* Co3InSn2 (space group P6/mmm, #191): r²SCAN+rVV10 largest atomic magnetic moment 1.18 Bohr magnetons, μ_0M_s 0.00 T, absolute DOS spin polarization at E_F 0.00 %, energy advantage of parallel spin alignment over the best alternative arrangement -30 meV per magnetic atom
* ordered In0.5Al0.5P (space group P-4m2, #115): r2SCAN TDDFT absorption depth at 30.4 nm 65.7 nm, TDDFT absorption depth at 58.4 nm 40.2 nm, 30.4 nm reflectivity calculated with time-dependent DFT 0.09 %, 58.4 nm reflectivity calculated with time-dependent DFT 3.2 %
* InTe2 (space group Cmcm, #63): r²SCAN+rVV10 formation energy from the elements -0.29 eV atom⁻¹
* PrGeO (space group R-3m, #166): HSE06 (remark: 4f levels left out) theoretical bandgap 1.00 eV
* (010)-oriented HgC4F6 surface (space group P-1, #2): r²SCAN+rVV10 surface energy 0.14 J/m2
* chalcopyrite CuGaTe2 (space group I-42d): HSE06+D3 theoretical minimum direct energy gap 1.57 eV, theoretical electronic band gap E_g with SOC included 1.33 eV, volumetric mass density 6.15 g/cc, energy relative to the most stable decomposition products -46 meV atom⁻¹; vs lab value: band gap = 1.23 eV (chalcopyrite), density = 5.95 g/cm³ (chalcopyrite, 298 K)
* (010)-oriented V3C surface (space group Cmcm, #63): r2SCAN vacuum work function 4.28 eV
* CaPdF4 (space group I4/mcm, #140): HSE06, on the structure from r²SCAN+rVV10 optical dielectric constant ε_∞ calculated with HSE06 2.56
* ordered Mg0.2Hg0.8Te (space group I-4, #82), temperature: 300, grain: 20: HSE06 maximum directional lattice thermal conductivity κ_lat at room temperature (BTE with HSE06 force constants) 1.10 W/(m·K), mean phonon thermal conductivity κ_ph at room temperature for isotopically pure material (Boltzmann transport, HSE06) 1.10 W/(m·K), four-phonon scattering fraction for heat-carrying phonons at room temperature (BTE, HSE06) 29.5 %, phonon mean free path at which the normalized cumulative κ_L reaches 0.5 (BTE with HSE06, T = 300 K) 198.1 nm, phonon thermal conductivity along a at room temperature from the BTE with HSE06 force constants 1.10 W/(m·K), b-axis lattice thermal conductivity at room temperature (HSE06, phonon BTE) 1.10 W/(m·K)
* Ti2V4O9 (space group P-3c1, #165): HSE06 (remark: without scattering by spins) phonon thermal conductivity along a at room temperature from the BTE with HSE06 force constants 12.96 W/(m·K), b-axis lattice thermal conductivity at room temperature (HSE06, phonon BTE) 12.96 W/(m·K), BTE-predicted c-direction phonon thermal conductivity κ_ph at room temperature in HSE06 11.04 W/(m·K), mean phonon thermal conductivity κ_ph at room temperature for isotopically pure material (Boltzmann transport, HSE06) 12.47 W/(m·K), maximum directional lattice thermal conductivity κ_lat at room temperature (BTE with HSE06 force constants) 12.96 W/(m·K)
* CaP (space group P-62m): Boltzmann equation in r²SCAN ratio of coherence conductivity κ_c to total lattice thermal conductivity κ_L at room temperature (BTE with the r2SCAN functional) 4.36 %, anisotropy factor κ_lat(max)/κ_lat(min) at room temperature from the BTE with the r2SCAN meta-GGA 1.07, r2SCAN BTE phonon thermal conductivity κ_ph in the direction of poorest heat conduction at room temperature 8.36 W/(m·K), mean fractional phonon linewidth at room temperature from r²SCAN Boltzmann transport calculations 1.14 %, orientationally averaged κ_lat at room temperature from r2SCAN 8.56 W/(m·K)
* Cs2SiH6 (space group Fm-3m, #225): a calculation of effective masses (r²SCAN on HSE06's structure, without spin-orbit coupling) DOS effective mass of electrons m_de 0.44 m0, DOS effective mass m_d* for holes 5.07 m0, average effective mass of holes 2.86 m0, smallest vertical gap to the next band up among states near the conduction band edge 3.39 eV, minimum directional electron effective mass 0.45 m0, m*_e along the heaviest axis 0.45 m0